{"formula": "NiPdSn8", "sg": "C222", "xc": "PET-OMat-S (machine-learned potential)", "ΔHf [eV/atom]": -0.18}
{"formula": "Na2AgPS4", "sg": "I-4", "xc": "LAK", "remark": "doubtful: it includes the strain energy of another functional's geometry", "ΔHf [eV/atom]": -0.85}
{"formula": "SSc6SnTe4", "sg": "C2/m", "xc": "DFT-r2SCAN", "ΔHf [eV/atom]": -1.34}
{"formula": "C12H12Br2Cl2AgN2", "sg": "P-1", "xc": "r2SCAN+D4", "remark": "doubtful: it includes the strain energy of another functional's geometry", "ΔHf [eV/atom]": -0.14}
{"formula": "NO2Zr6", "sg": "P-31m", "xc": "SevenNet-0 (machine-learned potential)", "ΔHf [eV/atom]": -1.55}
{"formula": "Cl6CrMn2", "sg": "C2/m", "xc": "rev-vdW-DF2", "ΔHf [eV/atom]": -1.11}
{"formula": "Ti4CoPt", "sg": "P4/mmm", "xc": "MACE-MPA-0 (machine-learned potential)", "ΔHf [eV/atom]": -0.49}
{"formula": "BaMnO4Pb", "sg": "I4mm", "xc": "MS-PBEl", "remark": "doubtful: it includes the strain energy of another functional's geometry", "ΔHf [eV/atom]": -1.85}
{"formula": "YbCu2", "sg": "Fd-3m", "xc": "PET-OMat-S (machine-learned potential)", "ΔHf [eV/atom]": -0.26}
{"formula": "MnNb4Ru", "sg": "Pmma", "xc": "r2SCAN-L", "remark": "doubtful: it includes the strain energy of another functional's geometry", "ΔHf [eV/atom]": -0.13}
{"formula": "MgO16P4Sn2Zn", "sg": "C2/m", "xc": "DFT-HSE06", "remark": "doubtful: it includes the strain energy of another functional's geometry", "ΔHf [eV/atom]": -2.24}
{"formula": "PoZr", "sg": "P63/mmc", "xc": "DFT-r2SCAN", "ΔHf [eV/atom]": -0.36}
{"formula": "NbSe10Sn2Zr2", "sg": "P3m1", "xc": "r2SCAN+rVV10", "ΔHf [eV/atom]": -0.97}
{"formula": "Mg6SSe4Te", "sg": "C2/m", "xc": "PET-MAD-S 1.6 (machine-learned potential)", "ΔHf [eV/atom]": -1.40}
{"formula": "Pd2NiSi4", "sg": "C2/m", "xc": "rev-vdW-DF2", "remark": "doubtful: it includes the strain energy of another functional's geometry", "ΔHf [eV/atom]": -0.31}
{"formula": "Ag3Cu2Sc3", "sg": "P-62m", "xc": "DFT-r2SCAN", "ΔHf [eV/atom]": -0.25}
{"formula": "Ca2LaO6Sb", "sg": "P21/c", "xc": "DFT-r2SCAN", "ΔHf [eV/atom]": -2.92}
{"formula": "Zn2Hg2SSe3", "sg": "P-421m", "xc": "DFT-PBEsol", "ΔHf [eV/atom]": -0.45}
{"formula": "MnS2Se4Ta2", "sg": "P3m1", "case": "FM state", "xc": "MS-B86bl", "remark": "doubtful: it includes the strain energy of another functional's geometry", "ΔHf [eV/atom]": -0.59}
{"formula": "Ge2In2Te7", "sg": "C2/m", "xc": "MACE-MPA-0 (machine-learned potential)", "ΔHf [eV/atom]": -0.10}
{"formula": "CaFLiSe", "sg": "P4/nmm", "xc": "r2SCAN-L", "ΔHf [eV/atom]": -2.58}
{"formula": "Ba8H8SeTe3", "sg": "C2/m", "xc": "DFT-PBEsol", "ΔHf [eV/atom]": -1.07}
{"formula": "GeS4Te", "sg": "P2/m", "xc": "rev-vdW-DF2", "ΔHf [eV/atom]": -0.15}
{"formula": "Al2In3P5", "sg": "C2/m", "xc": "DFT (LDA)", "remark": "doubtful: it includes the strain energy of another functional's geometry", "ΔHf [eV/atom]": -0.15}